Within PBEsol, a neutral Ag-on-Te antisite in Sc6AgTe2 (space group P-62m) (27-atom cell) is found to have an electronic DOS in a window of about ±0.4 eV centered on the Fermi energy of 1.237 states/eV per atom.

A neutral vacant Pt site in Ca$_3$Pt$_2$Rh$_2$Ge$_4$ (calcium platinum rhodium germanide) (space group Immm, no. 71) (33-atom supercell) was studied in WC, where its electronic DOS in a window of about ±0.4 eV centered on the Fermi energy equals 0.415 states/eV per atom.

A Zn atom occupying a Nb lattice site in 2H-NbS$_2$ (sublattice concentration 1/8) was studied in optPBE-vdW (remark: doubtful: the cells may differ in a second way, such as a distortion that only some of them made, so their differences needn't come from the stated change), where its electronic DOS in a window of about ±0.4 eV centered on the Fermi energy equals 0.631 states/eV per atom.

TaMoSi2C4 (space group P3m1) was studied in HSE06, where its electronic DOS in a window of about ±0.4 eV centered on the Fermi energy equals 0.297 states/eV per atom.

intermetallic TaIr$_3$Al$_2$ (space group P4/mmm, no. 123) was studied in PBEsol, where its electronic DOS in a window of about ±0.4 eV centered on the Fermi energy equals 0.300 states/eV per atom.

A Si atom occupying a Ge lattice site in Mn$_2$Ge (manganese germanide) (space group P6$_3$/mmc, no. 194) (sublattice concentration 1/12) was studied in r²SCAN, where its electronic DOS in a window of about ±0.4 eV centered on the Fermi energy equals 0.538 states/eV per atom, its spin polarisation near the Fermi level equals -18.29 %, its M$_{tot}$ per cell equals 76.18 μB and its maximum local spin moment equals 3.432 μB.

Within r²SCAN, an Ag atom occupying an Al lattice site in AlNb$_2$C MAX phase (space group P6$_3$/mmc, no. 194) (25% Ag doping) is found to have an electronic DOS in a window of about ±0.4 eV centered on the Fermi energy of 0.396 states/eV per atom.

Within HISS, Ti$_4$C$_3$Ge MAX phase is found to have an electronic DOS in a window of about ±0.4 eV centered on the Fermi energy of 0.221 states/eV per atom.

Within HSEsol, a neutral vacant Pt site in intermetallic Pt$_2$Cu$_3$ (space group C2/m, no. 12) (30-atom supercell) is found to have an electronic DOS in a window of about ±0.4 eV centered on the Fermi energy of 0.318 states/eV per atom.

As substituting for Ge (next to 2 Ge, 3 Si and 5 W) in W4MoGe5Si5 (space group P1) (1 in 10) was studied in PBEsol, where its electronic DOS in a window of about ±0.4 eV centered on the Fermi energy equals 0.203 states/eV per atom.

MgZrPd2 (space group Cmcm) was studied in r²SCAN, where its electronic DOS in a window of about ±0.4 eV centered on the Fermi energy equals 0.601 states/eV per atom.

orthorhombic Cu2GeSe3 (space group Imm2) was studied in HSE12s, where its electronic DOS in a window of about ±0.4 eV centered on the Fermi energy equals 0.047 states/eV per atom.

Within LDA, Ti2TaVO8 (space group Imm2) is found to have an electronic DOS in a window of about ±0.4 eV centered on the Fermi energy of 0.395 states/eV per atom, a spin polarisation near the Fermi level of 70.04 % and a maximum local spin moment of 1.454 μB.

La$_2$PdAgGe$_2$ (lanthanum palladium silver germanide) (space group P$\bar{6}$m2, no. 187) was studied in HISS, where its electronic DOS in a window of about ±0.4 eV centered on the Fermi energy equals 0.425 states/eV per atom.

Within r²SCAN, Zr substituting for Pd in B2 PdCu (space group Pm-3m) (1 in 16) is found to have an electronic DOS in a window of about ±0.4 eV centered on the Fermi energy of 0.396 states/eV per atom.

Neutral antisite W on the Se sublattice (site 5 of 8) in ordered TaW$_{0.5}$Mo$_{0.5}$Se$_4$ (space group P1, no. 1) (24-atom supercell) was studied in HSE06, where its electronic DOS in a window of about ±0.4 eV centered on the Fermi energy equals 0.212 states/eV per atom.

A neutral vacant U site in U$_2$O$_2$Te (space group I4/mmm, no. 139) (25-atom supercell) was studied in PBEsol (remark: doubtful), where its electronic DOS in a window of about ±0.4 eV centered on the Fermi energy equals 1.742 states/eV per atom and its spin polarisation near the Fermi level equals 92.93 %.

Within HSE06, a Tl atom occupying a Ga lattice site in intermetallic VGa$_2$Al$_8$ (space group P$\bar{1}$, no. 2) (sublattice concentration 1/6) is found to have an electronic DOS in a window of about ±0.4 eV centered on the Fermi energy of 0.315 states/eV per atom.

Within PBEsol, a nanosheet of intermetallic MgZnBi is found to have an electronic DOS in a window of about ±0.4 eV centered on the Fermi energy of 0.230 states/eV per atom.

A neutral vacant Pt site in intermetallic NbMo$_5$Pt$_2$ (space group P$\bar{4}$m2, no. 115) (32-atom supercell) was studied in PBEsol, where its electronic DOS in a window of about ±0.4 eV centered on the Fermi energy equals 1.022 states/eV per atom.

Within r2SCAN+SOC, Hf$_5$Te$_4$ (hafnium telluride) (space group I4/m, no. 87) is found to have an electronic DOS in a window of about ±0.4 eV centered on the Fermi energy of 0.553 states/eV per atom.

Within BEEF-vdW, neutral antisite Si on the Rh sublattice in TiRh$_2$Si (titanium rhodium silicide) (space group I4/mmm, no. 139) (32-atom supercell) is found to have an electronic DOS in a window of about ±0.4 eV centered on the Fermi energy of 0.552 states/eV per atom.

Within r²SCAN, a Fe atom occupying a Ni lattice site (site 3 of 3) in Ca$_2$IrNi$_4$Sb$_3$ (calcium iridium nickel antimonide) (space group C222, no. 21) (sublattice concentration 1/12) is found to have an electronic DOS in a window of about ±0.4 eV centered on the Fermi energy of 0.701 states/eV per atom, a spin polarisation near the Fermi level of -6.05 %, a M$_{tot}$ per cell of 5.565 μB and a maximum local spin moment of 2.789 μB.

Cl substituting for Se in Ti5Se4 (space group I4/m) (1 in 12) was studied in PBEsol, where its electronic DOS in a window of about ±0.4 eV centered on the Fermi energy equals 0.704 states/eV per atom.

Within optB88-vdW, intermetallic Rh$_2$CuAl$_8$ (space group C2/m, no. 12) is found to have an electronic DOS in a window of about ±0.4 eV centered on the Fermi energy of 0.297 states/eV per atom.

intermetallic MnIr$_3$Al$_2$ (space group P4/mmm, no. 123) was studied in r²SCAN, where its electronic DOS in a window of about ±0.4 eV centered on the Fermi energy equals 0.300 states/eV per atom and its maximum local spin moment equals 3.920 μB.

Within HSE06, neutral antisite Ta on the Ge sublattice in Ta$_4$AlGe (tantalum aluminum germanide) (space group I422, no. 97) (24-atom supercell) is found to have an electronic DOS in a window of about ±0.4 eV centered on the Fermi energy of 0.518 states/eV per atom.

An Ag atom occupying a Cu lattice site in CuHfP$_2$ (copper hafnium phosphide) (space group P4/nmm, no. 129) (sublattice concentration 1/8) was studied in HISS, where its electronic DOS in a window of about ±0.4 eV centered on the Fermi energy equals 0.207 states/eV per atom.

Within r2SCAN+rVV10, intermetallic Zr$_3$RhCu$_2$Al$_3$ (space group P$\bar{6}$2m, no. 189) (remark: doubtful: the average over energy may be far from the value at the Fermi level itself, and can even change the other way) is found to have an electronic DOS in a window of about ±0.4 eV centered on the Fermi energy of 0.682 states/eV per atom.

A Zr atom occupying a Nb lattice site (site 3 of 4) in Nb$_4$Ta$_2$As$_3$P$_3$ (space group P1, no. 1) (sublattice concentration 1/16) was studied in MS0, where its electronic DOS in a window of about ±0.4 eV centered on the Fermi energy equals 0.294 states/eV per atom.

A neutral vacant S site (site 2 of 2) in BiY$_6$As$_2$S$_3$ (space group P$\bar{1}$, no. 2) (36-atom supercell) was studied in HSE06, where its electronic DOS in a window of about ±0.4 eV centered on the Fermi energy equals 0.302 states/eV per atom.

Within HSE06, a Fe atom occupying a Si lattice site in Hf$_5$Si$_3$ (hafnium silicide) (space group P6$_3$/mcm, no. 193) (sublattice concentration 1/12) is found to have an electronic DOS in a window of about ±0.4 eV centered on the Fermi energy of 0.369 states/eV per atom, a spin polarisation near the Fermi level of -2.07 %, a M$_{tot}$ per cell of 2.83 μB and a maximum local spin moment of 2.950 μB.